Computed values

Task: estimate the Stillinger-Weber (force field) result for HgZnS2 (P3m1, #156).
Answer: lowest zone-center optical phonon frequency (negative if imaginary) 29.28 1/cm

Task: estimate the SevenNet-l3i5 (machine-learned potential) result for TiIrCo2Si4 (Pm, #6).
Answer: lowest zone-center optical phonon frequency (negative if imaginary) 82.79 1/cm

Task: estimate the GGA-PBEsol result for anti-K2NiF4-type Ca4Bi2O (uniaxial strain ε = -1.5% along [001]).
Answer: lowest zone-center optical phonon frequency (negative if imaginary) 60.59 1/cm

Task: estimate the GGA-PBEsol result for an isolated sheet of InGaSTe2.
Answer: lowest zone-center optical phonon frequency (negative if imaginary) 32.07 1/cm

Task: estimate the MACE-MPA-0 (machine-learned potential) result for Ba2ZrSnO6 (P4/mmm).
Answer: lowest zone-center optical phonon frequency (negative if imaginary) 79.60 1/cm

Q: What does r²SCAN give for BaAl2ZrO6 (R32, #155)?
A: The lowest zone-center optical phonon frequency (negative if imaginary) is -232.0 1/cm.

Task: estimate the SevenNet-l3i5 (machine-learned potential) result for KBiS2 (R-3m, #166) (cell parameters taken from TlBiS2).
Answer: lowest zone-center optical phonon frequency (negative if imaginary) 63.82 1/cm

Q: What does r²SCAN give for YGa3 (Pm-3m, #221) (cell parameters taken from ScGa3) (remark: doubtful)?
A: The lowest zone-center optical phonon frequency (negative if imaginary) is 97.44 1/cm.

Q: What does MACE-MPA-0 (machine-learned potential) give for a sheet of SbI2?
A: The lowest zone-center optical phonon frequency (negative if imaginary) is -59.95 1/cm.

Task: estimate the GGA-PBE result for YLaAl2O6 (P-3m1, #164).
Answer: lowest zone-center optical phonon frequency (negative if imaginary) 98.15 1/cm

Q: What does PET-OMat-S (machine-learned potential) give for Sb2Se8I (I422)?
A: The lowest zone-center optical phonon frequency (negative if imaginary) is -70.25 1/cm.

Q: What does PET-OMat-S (machine-learned potential) give for TiNb3Ru8Al4 (R-3m, #166)?
A: The lowest zone-center optical phonon frequency (negative if imaginary) is 75.88 1/cm.

Q: What does GGA-PBE give for t-Se?
A: The lowest zone-center optical phonon frequency (negative if imaginary) is 91.37 1/cm.

Task: estimate the GGA-PBEsol result for chalcopyrite ZnSiP2.
Answer: lowest zone-center optical phonon frequency (negative if imaginary) 101.6 1/cm

Task: estimate the GFN1-xTB (tight binding) result for white tin (Sn) (uniaxial strain ε = -0.8% along [110]).
Answer: lowest zone-center optical phonon frequency (negative if imaginary) -54.54 1/cm

Q: What does PET-OMat-S (machine-learned potential) give for Ta3NbP4 (Pmm2)?
A: The lowest zone-center optical phonon frequency (negative if imaginary) is 113.3 1/cm.

Q: What does PET-OMat-S (machine-learned potential) give for WMo7 (P2/m, #10)?
A: The lowest zone-center optical phonon frequency (negative if imaginary) is 102.6 1/cm.

Task: estimate the SevenNet-l3i5 (machine-learned potential) result for CoTiAl (F-43m).
Answer: lowest zone-center optical phonon frequency (negative if imaginary) 114.4 1/cm

Q: What does GGA-PBEsol give for Hg4TeSe2S (P-42m, #111)?
A: The lowest zone-center optical phonon frequency (negative if imaginary) is 12.39 1/cm.

Task: estimate the MACE-MPA-0 (machine-learned potential) result for SrCaCu2O4 (P4/mmm, #123).
Answer: lowest zone-center optical phonon frequency (negative if imaginary) 92.88 1/cm

Task: estimate the SevenNet-l3i5+D3(BJ) (machine-learned potential) result for Li3AgF4 (R-3m).
Answer: lowest zone-center optical phonon frequency (negative if imaginary) 55.55 1/cm

Task: estimate the EAM (force field) result for CoPd2Ni (P3m1, #156).
Answer: lowest zone-center optical phonon frequency (negative if imaginary) 66.90 1/cm

Task: estimate the PET-OMat-S (machine-learned potential) result for CuPt-ordered InGaAs2 ((0001) in-plane biaxial strain of +2.4%).
Answer: lowest zone-center optical phonon frequency (negative if imaginary) 45.24 1/cm

Q: What does LDA give for Na6SbBi (P-6m2, #187) (uniaxial strain ε = +1% along [0001])?
A: The lowest zone-center optical phonon frequency (negative if imaginary) is 39.96 1/cm.

Q: What does PET-OMat-S (machine-learned potential) give for GaAlN2 (P3m1, #156)?
A: The lowest zone-center optical phonon frequency (negative if imaginary) is 183.9 1/cm.

Q: What does GGA-PBE give for zinc-blende HgSe (F-43m) (+2.4% biaxial strain in the (111) plane)?
A: The lowest zone-center optical phonon frequency (negative if imaginary) is 98.08 1/cm.

Q: What does GGA-PBEsol give for MgCdS2 (P3m1, #156) (uniaxial strain ε = -1% along [11-20])?
A: The lowest zone-center optical phonon frequency (negative if imaginary) is 58.27 1/cm, the average ε_∞ is 5.027 and the isotropically averaged refractive index n(λ → ∞) is 2.242.

Q: What does GGA-PBEsol give for K3TaO8 (I-42m, #121)?
A: The lowest zone-center optical phonon frequency (negative if imaginary) is 29.91 1/cm, the average ε_∞ is 2.759, the isotropically averaged refractive index n(λ → ∞) is 1.661 and the refractive index difference n_e − n_o is 0.015.

Task: estimate the PET-OMat-S (machine-learned potential) result for a sheet of GeSb2Se2Te2.
Answer: lowest zone-center optical phonon frequency (negative if imaginary) 25.86 1/cm

Task: estimate the GGA-PBE result for VZn3 (Pm-3m, #221).
Answer: lowest zone-center optical phonon frequency (negative if imaginary) 149.1 1/cm

Task: estimate the PET-OMat-S (machine-learned potential) result for NbCoAl2 (I-4m2, #119).
Answer: lowest zone-center optical phonon frequency (negative if imaginary) 134.3 1/cm

Task: estimate the GGA-PBEsol result for Mg2CdZnO4 (P3m1, #156).
Answer: lowest zone-center optical phonon frequency (negative if imaginary) 54.04 1/cm